- Ga2Ge2O7 (#14): r²SCAN shifted to the HSE06 gap refractive index at 589 nm (at 40° from a) 1.78, refractive index at 589 nm (along b) 1.79, refractive index at 589 nm (at 27° from c) 1.80
- Cu4InZn (#216): r2SCAN field gradient Vzz (Cu) -7.17 ×10²¹ V/m², field gradient's asymmetry (Cu) 0.00, quadrupole coupling size (Cu) 38.2 MHz, highest NQR line (Cu) 19.1 MHz, field gradient Vzz (Zn) 0.00 ×10²¹ V/m², field gradient Vzz (In) 0.00 ×10²¹ V/m²
- Ra2MnThO6 (Fm-3m): r²SCAN+U volume 15 Å³/atom
- Ag4AlLa2Zn3 (#115): r2SCAN (remark: metallic, and in good metals electrons carry most of the heat) bulk over shear modulus 6.00, longitudinal sound speed 3.58 km/s, transverse sound speed 1.32 km/s, mean sound speed 1.50 km/s, Debye temperature 162 K, minimum lattice thermal conductivity 0.45 W/(m K)
- Be13Tm (#226): r2SCAN colour CIELAB (L*) 75, colour CIELAB (a*) -1, colour CIELAB (b*) 4, colour CIELAB (C*) 4
- CdCl6 (P-1): HSE06 calculated least direct gap 3.82 eV, calculated band gap with spin-orbit coupling 3.77 eV
- OZr6 (#62): r2SCAN plasma frequency 2.39 eV, rms Fermi velocity 2.39 ×10⁵ m/s, resistivity times mean free path 21.9 ×10⁻¹⁶ Ω m², lowest plasma frequency 2.04 eV, highest plasma frequency 2.93 eV, resistivity times mean free path along best axis 14.7 ×10⁻¹⁶ Ω m²
- SbSn3Te2 (#107): r²SCAN+rVV10 colour CIELAB (L*) 88, colour CIELAB (a*) 4, colour CIELAB (b*) -2, colour CIELAB (C*) 4
- C2H3CuN4S (#14): r²SCAN+rVV10 shifted to the HSE06 gap refractive index at long wavelengths 1.95, electronic permittivity 3.81, refractive index at 589 nm 2.02, birefringence at long wavelengths 0.246, birefringence at 589 nm 0.278, Abbe number 19
- La3Ni2Sn7 (#65), recoil-free γ-ray resonance absorption by tin-119: r2SCAN mean isomer shift against CaSnO3 or SnO2 2.08 mm/s
- La2O10Ti3Zn (#119): r2SCAN field gradient Vzz (La) -3.30 ×10²¹ V/m², field gradient's asymmetry (La) 0.32, quadrupole coupling size (La) 16.4 MHz, highest NQR line (La) 3.49 MHz, field gradient Vzz (Zn) 8.94 ×10²¹ V/m², field gradient's asymmetry (Zn) 0.00
- La6C2NSe3 (C2/m): r2SCAN permittivity at 633 nm (ε1) 5.4, permittivity at 633 nm (ε2) 4.4